Computed values

According to MS-PBEl, GaIn<sub>3</sub>Se<sub>4</sub> (space group R3m, no. 160) ((0001)-plane biaxial strain: +3%, cell clamped out of plane) has a calculated energy gap of 0.29 eV.
At the LDA (VWN) level, Zr3N4 (space group C2/m) shows a calculated energy gap of 0.82 eV. When Zr3N4 (cubic Th3P4 type, I-43d) is measured, the band gap is 1.6 eV (direct; spectroscopy combined with theory, soft X-ray spectroscopy).
At the PET-OMat-S (machine-learned potential) level, CoGaGe (space group F-43m) (remark: without LO-TO splitting) shows a highest Γ-point phonon frequency of 213 cm^-1.
At the r2SCAN meta-GGA level, HgSn<sub>2</sub>O<sub>2</sub>Cl<sub>2</sub> (space group C2/m, no. 12) shows an atomic volume of 22.5 Å³ per atom.
At the rev-vdW-DF2 level, Cd<sub>5</sub>S<sub>3</sub>Te<sub>2</sub> (space group I-4m2, no. 119) shows a bulk modulus B<sub>0</sub> of 46 GPa.
According to HSE06 hybrid DFT, AlY<sub>2</sub>Si<sub>3</sub> (space group Imm2, no. 44) (remark: doubtful: it includes the strain energy of another functional's geometry) has a formation enthalpy of -0.62 eV/atom.
According to HSE06 hybrid DFT, Co<sub>6</sub>Ga<sub>2</sub>TiSc<sub>3</sub> (space group Immm, no. 71) has a calculated energy gap of 0.00 eV.
According to HSE06 hybrid DFT, InGaBAlP<sub>4</sub> (space group Pm, no. 6) (uniaxial [001] strain of -3.6%) has an atomic volume of 18.9 Å³ per atom.
At the HSEsol level, NbSi2 (space group Cmcm) shows a lowest zone-centre optic mode frequency (negative when imaginary) of 111.8 cm^-1.
At the DFT-LDA level, As<sub>2</sub>Sb<sub>2</sub>S<sub>3</sub> (space group R-3m, no. 166) shows an atomic volume of 21.5 Å³ per atom.
According to PET-MAD-S 1.6 (machine-learned potential), Ba2Zn2SiGe (space group P-6m2) has a bulk modulus B<sub>0</sub> of 48 GPa.
At the HSE06 hybrid DFT level, Mn<sub>4</sub>ZrTa (space group F-43m, no. 216) (remark: doubtful) shows a lowest zone-centre optic mode frequency (negative when imaginary) of 94.61 cm^-1.
At the rVV10 level, VSe2 (space group R-3m) shows an atomic volume of 21.2 Å³ per atom.
According to HSE06 hybrid DFT, AlGa<sub>2</sub>InSb<sub>4</sub> (space group R3m, no. 160) has a calculated E<sub>g</sub> (direct) of 0.546 eV.
According to GLLB-SC, cadmium germanium nitride (CdGeN<sub>2</sub>) (space group I-42d, no. 122) ((001)-plane biaxial strain: +1.6%, cell clamped out of plane) has a calculated E<sub>g</sub> (direct) of 1.465 eV.
At the LAK level, Ru<sub>3</sub>ZrSc<sub>2</sub>Si<sub>3</sub> (space group Amm2, no. 38) shows an atomic volume of 16.0 Å³ per atom.